compound & system & functional & remark & ΔH(298 K) relative to separated reactants [kJ mol⁻¹] \\
\hline
post-reactive complex for AlH(CH3)2 + SnCl4 → AlH(CH3)Cl + Sn(CH3)Cl3 (ligand exchange, gas phase) & spin singlet & ωB97M-V//ωB97X-D3(BJ) & not checked against measurements & -154.6 \\
the reactant complex of the gas-phase ligand exchange Ti(CH3)CpCl2 + Al(CH3)3 → Ti(CH3)2CpCl + Al(CH3)2Cl & singlet & PW6B95-D3(BJ)//ωB97X-D3(BJ) & not checked against measurements & -44.3 \\
initial complex formed between SiH(CH3)3 and SiHCl in the gas phase en route to the insertion product CH3SiH(CH3)SiHClCH3 & spin singlet & PBE0-D3(BJ)//ωB97X-D3(BJ) & not checked against measurements & -56.8 \\
reactant complex of the gas-phase abstraction Pt(MeCp)(CH3)3 + CF3 → Pt(MeCp)(CH2)(CH3)2 + CHF3 & doublet state & PW6B95-D3(BJ)//ωB97X-D3(BJ) & not checked against measurements & -7.1 \\
reactant complex (RC) for the ligand-exchange reaction Pt(CH2CHCH2)2 + Ga(CH3)3 → Pt(CH2CHCH2)(CH3) + Ga(CH2CHCH2)(CH3)2 in the gas phase & spin singlet & ωB97M-V//ωB97X-D3(BJ) & not checked against measurements & -38.1 \\
MoBr4·(CH3)2NNH2 adduct preceding gas-phase protolysis to Mo(CH3N(CH3)NH)Br3 and HBr & triplet state & r2SCAN-D4//ωB97X-D3(BJ) & not checked against measurements & -89.3 \\
intermediate of the gas-phase ligand exchange Pt(CH3)2(cod) + SiH2I2 → Pt(CH3)(cod)I + SiH2ICH3 & singlet, whose only reacting bonds are the old Pt-C and the new Pt-I; cod: 1,5-cyclooctadiene & PW6B95-D3(BJ)//ωB97X-D3(BJ) & not checked against measurements & -30.5 \\
reactant complex of the gas-phase ligand exchange Rh(acac)(cod) + AlH(CH3)2 → RhH(cod) + Al(acac)(CH3)2 & singlet; acac: acetylacetonate, cod: 1,5-cyclooctadiene & r2SCAN-D4//ωB97X-D3(BJ) & not checked against measurements & -77.8 \\
reactant complex (RC) for the ligand-exchange reaction MoO2F2 + SiH(CH3)3 → MoH(O)2F + SiF(CH3)3 in the gas phase & spin singlet & PBE0-D3(BJ)//ωB97X-D3(BJ) & not checked against measurements & -20.4 \\
reactant complex (RC) for the ligand-exchange reaction Mo(CH3)Cl3 + Al(CH3)3 → Mo(CH3)2Cl2 + Al(CH3)2Cl in the gas phase & triplet state & PW6B95-D3(BJ)//ωB97X-D3(BJ) & not checked against measurements & -36.8 \\
product complex of the gas-phase reaction Mo(N(CH3)2)4 + Si(NH2)4 → Mo(N(CH3)2)3(NH2) + Si(NH2)3(N(CH3)2) & singlet; second reactant: a molecular model of an amino group; surface modeled: silicon nitride & PBE0-D3(BJ)//ωB97X-D3(BJ) & not checked against measurements; spin-contaminated & -3.6 \\
the reactant complex of the gas-phase abstraction CoH(PF3)4 + H → Co(PF3)4 + H2 & doublet & r2SCAN-D4//ωB97X-D3(BJ) (ωB97X-V for some structures) & not checked against measurements & -59.4 \\
post-reactive complex for NiCl2 + Ga(CH3)3 → Ni(CH3)Cl + Ga(CH3)2Cl (ligand exchange, gas phase) & triplet state & r2SCAN-D4//ωB97X-D3(BJ) & not checked against measurements & -130.7 \\
intermediate of the gas-phase silylation Pt(CH3)2(cod) + SiHCl3 → Pt(SiCl3)(CH3)(cod) + CH4 & singlet, whose only reacting bonds are the old Pt-C and the new Pt-Si; cod: 1,5-cyclooctadiene & PBE0-D3(BJ)//ωB97X-D3(BJ) & not checked against measurements & -21.7 \\
intermediate of the gas-phase ligand exchange Sc(Me-amd)3 + AlH3 → ScH(Me-amd)2 + AlH2(Me-amd) & singlet, with both the old and the new bonds; Me-amd: N,N'-dimethylacetamidinate & PW6B95-D3(BJ)//ωB97X-D3(BJ) & not checked against measurements & -171.9 \\
product complex of the gas-phase ligand exchange Mo((CH3)3CN)2(N(CH3)2)2 + BH3 → MoH((CH3)3CN)2(N(CH3)2) + BH2N(CH3)2 & spin singlet & PW6B95-D3(BJ)//ωB97X-D3(BJ) & not checked against measurements & -209.3 \\
the product complex of the gas-phase protolysis RhF6 + HCOOH → Rh(HCOO)F5 + HF & quartet & r2SCAN-D4//ωB97X-D3(BJ) & not checked against measurements & -40.9 \\
post-reactive complex for In(CH3)Cl2 + Al(CH3)3 → In(CH3)2Cl + Al(CH3)2Cl (ligand exchange, gas phase) & spin singlet & r2SCAN-D4//ωB97X-D3(BJ) & not checked against measurements & -179.3 \\
entrance-channel complex of the gas-phase Mo(OH)Cl4 + H2O → Mo(OH)2Cl3 + HCl protolysis & doublet state & r2SCAN-D4//ωB97X-D3(BJ) & not checked against measurements & -54.0 \\
reactant-side complex along the gas-phase abstraction path from TiF4 + GeH3 to TiF3 + GeH3F & doublet state & r2SCAN-D4//ωB97X-D3(BJ) & not checked against measurements & -8.3 \\
the reactant complex of the gas-phase protolysis HfFI3 + HF → HfF2I2 + HI & singlet & ωB97M-V//ωB97X-D3(BJ) & not checked against measurements & -31.4 \\
reactant complex of the gas-phase ligand exchange Ti(CH3CH(CH3)O)4 + SiH2Cl2 → Ti(CH3CH(CH3)O)3Cl + SiH2ClOCH(CH3)2 & spin singlet & PW6B95-D3(BJ)//ωB97X-D3(BJ) & not checked against measurements & -32.0 \\
entrance-channel complex of the gas-phase Ti(NH2)3Br + NH3 → Ti(NH2)4 + HBr protolysis & spin singlet & ωB97M-V//ωB97X-D3(BJ) & not checked against measurements & -41.0 \\
reactant complex (RC) for the ligand-exchange reaction Ti(CH3)2I2 + Al(CH3)3 → Ti(CH3)3I + Al(CH3)2I in the gas phase & spin singlet & PBE0-D3(BJ)//ωB97X-D3(BJ) & not checked against measurements & -31.2 \\
entrance-channel complex of the gas-phase InF3 + CH3CH2OH → In(CH3CH2O)F2 + HF protolysis & spin singlet & PW6B95-D3(BJ)//ωB97X-D3(BJ) & not checked against measurements & -110.6 \\
exit-channel complex of the gas-phase Hf(CH3O)4 + O → Hf(CH3O)3(HCHO) + OH abstraction & triplet state & PW6B95-D3(BJ)//ωB97X-D3(BJ) & not checked against measurements & -109.5 \\
the product complex of the gas-phase ligand exchange Sn(CH3)4 + AlCl3 → Sn(CH3)3Cl + Al(CH3)Cl2 & singlet & ωB97M-V//ωB97X-D3(BJ) & not checked against measurements & -69.0 \\
reactant complex of the gas-phase abstraction Rh(EtCp)(cod) + H → Rh(cyclo[C(CH2CH2)CHCHCHCH])(cod) + H2 & doublet; cod: 1,5-cyclooctadiene & PBE0-D3(BJ)//ωB97X-D3(BJ) & not checked against measurements & -73.0 \\
entrance-channel complex of the gas-phase RuO(OH)F3 + H2O → RuO(OH)2F2 + HF protolysis & spin singlet & ωB97M-V//ωB97X-D3(BJ) (ωB97X-V for some structures) & not checked against measurements & -40.8 \\
intermediate structure of the gas-phase ligand exchange ZrF4 + Al(N(CH3)2)3 ⟶ Zr(N(CH3)2)F3 + Al(N(CH3)2)2F & singlet state, after bond formation but before bond cleavage & PW6B95-D3(BJ)//ωB97X-D3(BJ) & not checked against measurements & -207.9 \\
entrance-channel complex of the gas-phase Hf(OH)2Cl2 + H2O → Hf(OH)3Cl + HCl protolysis & spin singlet & PW6B95-D3(BJ)//ωB97X-D3(BJ) & not checked against measurements & -57.5 \\
product complex of the gas-phase reaction Hf(CH3)2Cp2 + Si(OH)3(Si(OH)3) → Hf(Si(OH)3)(CH3)Cp2 + Si(OH)3(CH3) & singlet; second reactant: a molecular model of an oxygen vacancy, which is an Si-Si bond; surface modeled: silica & PW6B95-D3(BJ)//ωB97X-D3(BJ) & not checked against measurements & -100.6 \\